Calculated properties

Ge6SiO8 in P63mc | DFT (PBE) | volume 16.9 Å³/atom
Sr2TiMoO6 in I4/m, (110) in-plane biaxial strain of +2% | DFT (PBEsol) | lattice constant c 8.000 Å | density 5.557 g/cm³ | mean distance to the nearest neighbour 2.118 Å | shortest distance from Mo to its first shell of neighbours 1.947 Å | longest distance from Mo to its first shell of neighbours 1.996 Å | strain normal to the (110) plane -1.068 %